Simulation summary

ScNb5 (Cmmm)
functional: DFT (r2SCAN)
⟨V_Bader⟩(Sc): 11.4 Å³
⟨V_Bader⟩(Nb): 20.2 Å³

Cs4FeSbCl12 (P4/mmm)
functional: r2SCAN+U+rVV10
bulk modulus B: 15 GPa

Ag3(SeO4)F (P-43m)
functional: DFT (r2SCAN)
energy separation between the two highest valence bands: 0.10 eV

RhPtGaAl (P4mm)
functional: DFT (r2SCAN)
density of states at the Fermi level: 0.38 per eV per atom

Cu(O2)(SeO3) (P212121)
functional: DFT (r2SCAN)
dE_g/dP: -50.2 meV/GPa
calculated volume deformation potential of the band gap aV: 0.76 eV
calculated dE_g^dir/d ln V: 0.62 eV
slope of ln(magnetic moment) vs. ln(volume): 0.42
bulk modulus −V(∂P/∂V): 15.1 GPa

Ta2CrMn3 (R-3m)
functional: DFT (r2SCAN)
E_form: -0.06 eV atom⁻¹

Zr2CrB6 (P6/mmm)
functional: DFT (r2SCAN)
magnetic moment per atom: 0.25 Bohr magnetons per atom

YVO4 (Cmcm)
functional: r2SCAN shifted to the HSE06 gap
long-wavelength refractive index: 1.94
high-frequency dielectric constant: 3.75
real refractive index (589 nm): 1.98
long-wavelength birefringence: 0.078
birefringence at 589 nm: 0.079
V-number: 28
measured: YVO4 (I41/amd): size of the birefringence = 0.2225 (single crystal, at 633 nm, 298 K); YVO4 (tetragonal, I41/amd): refractive index = 2.1 (single crystal, average index)